Simulation summary

## wurtzite AlN (P63mc), Li on Al's site next to Mg on Al's site, charge 0, spin 3/2, about Cs symmetry, nucleus: N with 3 Al at 1.89 to 1.92 Å and 1 Li at 2.12 Å, 3.46 Å from the atom with the most spin, mean of 2 alike
DFT-HSE06 results
¹⁴N Fermi contact hyperfine constant: 6.29 MHz
¹⁴N anisotropic hyperfine constant b (A∥ = a + 2b): 11.5 MHz
¹⁴N quadrupole coupling constant e²qQ/h: 5.58 MHz
asymmetry parameter η: 0.01
Voronoi spin population of the atom: 0.738 electrons
s-orbital spin population in the atom's PAW sphere: 0.016 electrons

## clean (111) surface of iridium, C atom (bonded to 3 C) of intact adsorbed (1,5-cyclooctadiene)(ethylcyclopentadienyl)iridium, adsorption density 0.63 nm⁻²
RPBE ΔSCF on r2SCAN+rVV10 geometries results
remark: its lab check passed, but had no case like this; partly dissociated, with a bond stretched by over 18%; a charge-transfer final state, so the main line may lie higher
C 1s core-level binding energy (CLBE, Fermi-level reference, aligned to one measured peak): 283.30 eV

## a-InGaZnO4, O atom (bonded to 3 In and 1 Ga; 3.56 Å from the defect) at an O vacancy with one H 2.6 Å away (charge -1; as H on metal; the missing O was bonded to 1 In, 1 Ga and 1 Zn; the metals nearest to the vacant site are In at 1.5 Å, Ga at 1.6 Å, Ga at 2.6 Å, Ga at 3.5 Å and Ga at 3.6 Å)
DFT-r2SCAN results
remark: not checked against measurements; a learned potential made the glass; the structure isn't a minimum in HSE06; metals trap two of the electrons, and in HSE06 such forms are almost never as stable as charge +1; without the cell's charged background, about 0.2 eV higher per unit of positive charge; with the core hole its sign may differ
O 1s binding energy shift in the initial-state approximation, relative to the O mean in the pristine film: 0.22 eV
change in the atom's initial-state O 1s binding energy on introducing the defect: 0.02 eV

## rutile SnO2, Re at the Sn position, total magnetic moment 0 μB for q = +3 and 1 μB for q = +2
DFT-HSE06 results
remark: such values missed their lab check
emission bandwidth at 0 K for electron capture by a center of charge +3: 0.49 eV

## Ti2N (P42/mnm), P in an interstitial position, most stable, P-for-N kick-out, P surrounded by 6 Ti, host N relaxed off lattice sites, μ_P from PH3 with loss of H2
DFT-r2SCAN results
remark: not checked against measurements; the lowest interstitial has a host atom off its site, which may take a high barrier to reach; in the undisturbed crystal it would dissolve less, bind to vacancies more strongly and perhaps move faster
solution energy without ZPE correction: 0.61 eV
zero-point-corrected energy of solution ΔE_sol: 0.45 eV

## BN in the cubic F-43m structure with 6.25% of the B atoms replaced by Cd (5.3×10²¹ cm⁻³), periodically repeated neutral impurity with -43m point symmetry, at the pure host's r2SCAN lattice constants
DFT-r2SCAN results
remark: not checked against measurements
mean radius R_1 of the first coordination shell of Cd: 1.927 angstrom
Cd displacement from the substitutional site: 0.00 angstrom
total spin moment per impurity: 1 Bohr magnetons
avg. NN bond length of the replaced host atom (undoped): 1.563 angstrom

## Ge(100)-p(2×2) (clean, buckled dimers), C atom (in C8H13Pt; bonded to 3 C and Pt) of reacted Pt(MeCp)Me3 (split into C8H13Pt (on Ge) and CH3 (on Ge)), adsorption density 0.78 nm⁻²
r2SCAN ΔSCF on r2SCAN+rVV10 geometries results
remark: not checked against measurements; other products may be lower
core-level C 1s binding-energy shift (relative to C bonded to 3 C and Pt in gaseous Pt(MeCp)Me3): -0.71 eV
initial-state part of the C 1s shift (relative to C bonded to 3 C and Pt in gaseous Pt(MeCp)Me3): 0.89 eV
final-state (screening) part of the C 1s shift (relative to C bonded to 3 C and Pt in gaseous Pt(MeCp)Me3): -1.60 eV

## AlOs (Pm-3m), La diffusion via vacancies, substitutional on the Al site, paired with V_Al
optB86b-vdW on r2SCAN geometries results
remark: the same calculation in r2SCAN missed its lab check; an upper bound
extrinsic diffusion activation energy (fixed vacancy concentration): 3.18 eV

## Ta4N5 (I4/m), B interstitial migration
r2SCAN+rVV10 on rescaled r2SCAN geometries results
remark: not checked against measurements; one hop wasn't confirmed by a DFT saddle, so a barrier may be higher; a lower path may have been missed
activation energy for migration along [001] neglecting zero-point energy: 2.31 eV
migration energy E_m along [001] including r2SCAN ZPE: 2.30 eV

## a-In-Zn-O (cation ratio In:Zn = 2:1), O atom (bonded to 4 In; to 3 In and 1 Zn without the defect; 2.11 Å from the defect) at an O vacancy holding one H (charge -1; as H on metal; the missing O was bonded to 2 In and 2 Zn; nearest metals Zn at 2.1 Å, Zn at 2.2 Å, In at 2.5 Å, In at 2.5 Å and In at 3.2 Å)
LAK on r2SCAN geometries results
remark: such values missed their lab check; a learned potential made the glass; the structure isn't a minimum in HSE06; it may ionize in a larger cell; metals trap two of the electrons, and in HSE06 such forms are almost never as stable as charge +1; includes a lasting rearrangement of the glass
¹⁷O QCC (C_Q): 4.81 MHz

## the aqueous cleavage of the Hf-O bond of Hf(OH)3-OHf(OH)3 (a cluster model of HfO2) by acid hydrolysis with H3O⁺, 2 further explicit waters, etchant at 1 mol/L, hydrolysis
ωB97M-V/SMD//B3LYP-D4 results
remark: this method missed its lab check; the metal has fewer neighbors than in many solids, so may react far more easily than its film; the metal may hold too few waters; ωB97M-V's barriers on metals are below measured ones; forms with a further bridge, which can be much lower, were left out
Δ‡G at 25 °C (greatest increase from the reactants or any preceding local minimum): 54.7 kJ/mol
log10 of the reaction rate per bond in 1/s from the Eyring equation at 25 °C with 1 M etchant: 3.2

## bare zinc-blende ZnS(110), etch step *ZnF + HF(g) → *ZnF-F + H (on 1 S) (HF splitting its H-F bond; once the site has reacted with 1 HF), cell area 1.22 nm²
r2SCAN+rVV10 results
remark: the saddle covers only a later part of the step
ZPE correction to the activation energy from the adsorbed state: 0.00 eV
zero-point energy correction to the transition-state energy, relative to the separated reactants: 0.05 eV